Simulation summary

Ba<sub>8</sub>S<sub>7</sub>O (space group P-3m1, trigonal); PBEsol; formation enthalpy -2.11 eV atom⁻¹
TiCoGe (space group Pnma), Si substituting for Ge, 1 in 8; PBEsol; energy of substitution -0.60 eV
ScSeS (space group P-1, triclinic), (010) slab, thickness t = 9.6 Å; r2SCAN; surface energy σ 0.29 J/m^2
LaAlGe<sub>2</sub> (space group Cmcm, orthorhombic), (001) slab, thickness t = 4.7 Å; r2SCAN; workfunction 4.03 eV
BeHgZnS<sub>3</sub> (space group Imm2, orthorhombic); HSE06; a 3.750 Å; cell length b 3.759 Å; lattice parameter c 16.72 Å; mass density 5.231 g/cm³; mean nearest-neighbor separation 2.283 Å; minimum interatomic distance 2.166 Å
CaPd<sub>4</sub>P<sub>2</sub> (space group P4<sub>2</sub>/mnm, tetragonal), (001) slab, thickness t = 3.7 Å; r2SCAN; mean nearest-neighbor separation 2.388 Å; slab thickness d between the centres of the outermost atoms 2.033 Å; minimum interatomic distance 2.288 Å
CdHg<sub>3</sub>Zn<sub>3</sub>Te<sub>7</sub> (space group R3m, rhombohedral); r2SCAN; calculated max. energy gap near E<sub>F</sub> 0.321 eV; calculated gap between the highest occupied and lowest unoccupied levels 0.321 eV
BrCl (space group Cmcm); rev-vdW-DF2; calculated E<sub>g</sub> 1.62 eV